Crystal & Symmetry & Method & Result \\
\hline
hexagonal ScMnGe & P$\bar{6}$2m, hexagonal & r²SCAN & magnetization M 0.00 μB per atom \\
tetragonal ZnMnF$_{4}$ & I4$_{1}$md, tetragonal & r²SCAN+U & magnetization M 0.00 μB per atom \\
rhombohedral KTl$_{3}$CrF$_{5}$ & R$\bar{3}$m, rhombohedral & r²SCAN+U & mass density 6.52 g/cm3; formation energy with respect to competing phases 463 meV/atom \\
orthorhombic Li$_{2}$FeO$_{3}$ & Immm, orthorhombic & r²SCAN+U & atomic volume 8.3 Å3/atom \\